Computed values

Crystal, Case, Method, Remark, Result
"Ti:Hf0.75Zr0.25O2 in the antipolar Pbca phase, 6.25 cation% Ti", "stress-free, one quasi-random Hf23Zr7Ti2O64 cell", HSE06 on r2SCAN+rVV10 geometries, not checked against measurements, "highest occupied energy level vs. that of the polar Pca2_1 polymorph, aligned on the anions -0.11 eV; CBM position referenced to the CBM of the polar Pca21 phase, using anion alignment -0.11 eV"
BH3 adsorbed on Rh(111) precovered with 2.5 Me-amd per nm², "1.57 nm² cell, Me-amd: N,N'-dimethylacetamidinate", rev-vdW-DF2, -, "total net Bader charge summed over the adsorbate atoms -0.16 e; work function change upon adsorption, ΔΦ 0.01 eV; harmonic ν_max of the adsorbate 1969 cm⁻¹"